isolated Co adatom on Mo(110) with 25% Ti in the top layer; r2SCAN+rVV10 (remark: functionals disagree on its spin; the added element's arrangement is assumed); nearest Mo neighbor distance in the transition-state geometry of the most favorable hop: 2.37 Å; adatom z coordinate at the saddle point of the easiest hop, with the clean surface's topmost atom at z = 0: 1.86 Å; Bader charge at the saddle point of the lowest-barrier hop: -0.30 e; absolute value of the Hirshfeld-projected spin moment on the adatom, easiest-hop TS: 1.99 μB